We ran LDA on r2SCAN+rVV10 geometries on a free-standing (101) film of 6 cation layers cut from tetragonal (P42/nmc) ZrO2 (indexed on a 3.6 × 3.6 × 5.2 Å cell, with 2 H2O taken up on each face, doped with 2 Al for Zr and 1 O vacancy per 45 Å² cell, dopants in the outermost cation layer) (remark: the same calculation in r2SCAN+rVV10 missed its lab check; includes a lasting rearrangement of the host; the doped film is only metastable with the dopants in the middle) and found that its energy of segregation from the centre of the film (negative if exothermic) is -1.066 eV per Al.